DFT results

AlPb (P4/mmm) / EAM (force field) (remark: doubtful: the cell and its end members may not have kept one structure) / mixing energy relative to Pb and Al in the Fm-3m structure 234.5 meV atom⁻¹